Computed values

We ran GGA-PBEsol on Ga5In2P3Sb4 [#160] and found that its theoretical gap between the highest occupied and lowest unoccupied levels is 0.000 eV. When cesium potassium iodide (Cs2KI3) [#164] is calculated with GGA-PBEsol, the formation energy is -1.67 eV per atom. We ran MACE-MPA-0 (machine-learned potential) on the (001) surface of LaFeF6 [Fm-3m] (12.8 Å film) and found that its surface energy σ is 0.64 J/m². We ran HISS on the (001) surface of CrBr2 [P42/mnm] (7.5 Å film) and found that its EA is 4.15 eV. When the (110) surface plane of RuNi2Cu intermetallic [#123] (3.6 Å thin film) is calculated with BEEF-vdW, the average DOS within approximately ±0.2 eV of the Fermi level is 1.280 states/eV per atom. When the (110) surface of Pd4Au5 [I4/mmm] (12.0 Å film) is calculated with GGA-PBEsol, the surface energy σ is 1.49 J/m². When F replacing N (F_N) (site 1 of 2) in Sc10Ge4N3 [#139] (1 out of 6) is calculated with optB88-vdW, the average DOS within approximately ±0.4 eV of the Fermi level is 0.724 states/eV per atom. We ran HSE on I substituting for Te (next to 1 Cd and 3 Zn) in CdZnTe2 [P3m1] (1 in 18) and found that its theoretical largest energy gap near the Fermi level is 1.572 eV and its theoretical gap between the highest occupied and lowest unoccupied levels is 0.000 eV. When NiNb2S4Se2 [C2/m] is calculated with r2SCAN+D3(BJ), the cell parameter a is 12.09 angstrom, the b is 3.313 angstrom, the c is 9.837 angstrom, the theoretical density is 4.990 g/cm3, the average distance from each atom to its closest neighbor is 2.342 angstrom and the average nearest-neighbor distance around Se (CN = 3) is 2.518 angstrom. We ran LAK on S replacing O (S_O) (site 2 of 3) in lead hafnium tin oxide (Pb3Hf2SnO9) [#156] (1 out of 18) (remark: doubtful: it includes the strain energy of another functional's geometry) and found that its energy of substitution is 3.45 eV. We ran optPBE-vdW on a slab cut parallel to the (001) plane of SrMgZn intermetallic (roughly 8 angstroms thick, using the ordered phase's crystallographic axes, outermost strontium atoms replaced by barium) and found that its work function Φ is 2.51 eV. We ran SCAN+rVV10 on a neutral Nb vacancy defect (Vac_Nb) in niobium chromium silicide (Nb2Cr3Si) [#194] (36-atom simulation cell) and found that its average DOS within approximately ±0.4 eV of the Fermi level is 0.653 states/eV per atom. When Sn3Se4S2 [Cm] is calculated with rev-vdW-DF2, the formation energy is -0.39 eV per atom. We ran r²SCAN on Cd replacing Tl (Cd_Tl) in silver thallium chromium chloride (AgTl2CrCl6) [#12] (1 out of 8) and found that its theoretical largest energy gap near the Fermi level is 1.454 eV and its theoretical gap between the highest occupied and lowest unoccupied levels is 0.000 eV. We ran HSE on the (110) surface of Ir3CoSi2 [Pmc21] (6.9 Å film) (remark: doubtful) and found that its work function Φ is 5.01 eV. When Zr replacing Ti (Zr_Ti) in strontium hafnium titanium oxide (Sr2HfTiO6) [#12] (1 out of 4) is calculated with r²SCAN, the energy of substitution is -0.51 eV. We ran BLYP on the (001) surface plane of IrAsTe [#198] (9.2 Å thin film) (remark: doubtful: it includes the strain energy of another functional's geometry) and found that its surface energy σ is 0.81 J/m². When Ag7Cu intermetallic [#123] is calculated with r²SCAN, the cell parameter a is 2.874 angstrom, the c is 16.04 angstrom, the theoretical density is 10.26 g/cm3, the average distance from each atom to its closest neighbor is 2.803 angstrom and the shortest interatomic distance d_min is 2.684 angstrom. We ran LDA on the (101) surface plane of copper zinc bromide (Cu2ZnBr4) [#121] (5.0 Å thin film) and found that its IP is 5.64 eV. We ran vdW-DF2 on Sb replacing Si (Sb_Si) (next to 4 Hf and 4 Si) in hafnium disilicide [#15] (1 out of 20) (remark: doubtful: it includes the strain energy of another functional's geometry) and found that its energy of substitution is 1.23 eV. We ran r2SCAN+D3(BJ)-ATM on Au replacing Cd (Au_Cd) (site 1 of 4) in Zn2Cd2S3Se [#160] (1 out of 12) (remark: doubtful: the moment doesn't fit the electron count, so bands are partly filled on this k-mesh) and found that its total magnetic moment per cell is 0.556 Bohr magnetons and its maximum spin magnetic moment on a single atom is 0.106 Bohr magnetons. When a neutral Cr-on-Te antisite (next to 2 Cr and 1 V) in InCr3VTe8 [R3m] (26-atom cell) is calculated with r²SCAN, the average DOS within approximately ±0.4 eV of the Fermi level is 0.280 states/eV per atom, the spin polarization around the Fermi energy is 92.45 %, the total magnetic moment per cell is 27.96 Bohr magnetons and the maximum spin magnetic moment on a single atom is 4.053 Bohr magnetons. We ran MACE-MPA-0 (machine-learned potential) on Pb2CdSe2Te [Immm] (remark: without LO-TO splitting) and found that its top zone-centre optical mode is 111 cm⁻¹. We ran BLYP on the (100) surface of Co2PdNi [I-4m2] (5.4 Å film) and found that its work function Φ is 4.28 eV.